DFT results

With rev-vdW-DF2, we obtain for SiH3* → SiH2* + H* on Mo(110) (remark: this method missed its lab check) an activation energy (Ea) relative to the adsorbed reactant state of 0.10 eV.

Calculations on the reaction RuO(dmpd)* → RuO* + dmpd* on Ru(10-11) (dmpd: 2,4-dimethylpentadienyl) with optB88-vdW//rev-vdW-DF2 (remark: the same calculation in rev-vdW-DF2 missed its lab check) yield an activation energy (Ea) relative to the adsorbed reactant state of 0.55 eV.